Calculated properties

rhombohedral manganese platinum sulfide (MnPtS2) (R-3m, No. 166) (spin polarisation off) was studied in PBEsol, where its a-axis lattice constant equals 3.020 Å, its lattice parameter c equals 21.87 Å, its ρ equals 9.062 g/cm3 and its nearest-neighbor distance averaged over all atoms equals 2.236 Å.